First-principles data

Formula, Theory, Minimum Mo-Mo distance [Å]
the Σ11 (7 7 10)/(1 1 14)[1-10] asymmetric tilt grain boundary in bcc Mo, r²SCAN, 2.43